{"formula": "SnSi3GeC5", "sg": "C2221", "xc": "DFT-r2SCAN", "mean electron mass [m_e]": 0.36}
{"formula": "indium gallium scandium oxide InGaSc2O6", "sg": "Cm", "xc": "DFT-PBEsol", "mean electron mass [m_e]": 0.38}
{"formula": "hafnium tin sulfide HfSn4S10", "sg": "C2/m", "case": "ultrathin sheet, 2-layer slab", "xc": "optB88-vdW", "remark": "doubtful: the k-mesh, or the interpolation on it, may be too coarse", "mean electron mass [m_e]": 0.81}
{"formula": "tungsten sulfide WS2", "sg": "P63/mmc", "case": "ultrathin sheet, 2-layer slab", "xc": "PBE+D3(BJ)", "mean electron mass [m_e]": 0.60}